Calculations on Sr2IrInN (P4/mmm) with DFT-r2SCAN yield a mean Bader effective charge Q_B of Sr of 1.34 e, a mean Bader effective charge Q_B of Ir of -0.42 e, a mean Bader effective charge Q_B of In of -0.96 e and a mean Bader effective charge Q_B of N of -1.29 e.
Calculations on CaCu2GaAl (P4/nmm) with DFT-r2SCAN yield a calculated band gap of 0.00 eV.
Calculations on Y₅IrSe₄ (I4/mmm, #139) with DFT-r2SCAN yield a volume of 24.1 Å^3/atom.
With r²SCAN+rVV10, we obtain for C7H24NNaO5S2 (P-1) a first-neighbor distance r(O–H) of 0.97 Å, a first-neighbor distance r(C–H) of 1.09 Å, a first-neighbor distance r(C–N) of 1.34 Å, a first-neighbor distance r(C–S) of 1.71 Å and a first-neighbor distance r(Na–O) of 2.35 Å.